Simulation summary

* monoclinic Al1 Ba2 Ca1 Ga1 P4 (Cm): hybrid DFT (HSE06) average nearest-neighbor distance around Al (CN = 4) 2.428 angstrom, average nearest-neighbor distance around Ga (CN = 4) 2.443 angstrom